DFT results

single Ir adatom on 3% biaxially tensile-strained Rh(111)
functional: PBEsol
remark: functionals disagree on its spin
distance to the closest Rh atom at the transition state for the easiest surface hop: 2.35 Å
perpendicular height at the transition state for the most favourable hop, referenced to the clean surface's highest atom: 1.72 Å
Bader charge at the transition state of the lowest-barrier hop: -0.14 e
magnitude of the adatom's Hirshfeld magnetic moment (spin only) at the easiest hop's transition state: 0.53 Bohr magnetons